DFT results

When KBa2O6Br in R-3, rhombohedral is calculated with PBEsol (remark: without LO-TO splitting), the ω_max(Γ) is 668 cm^-1.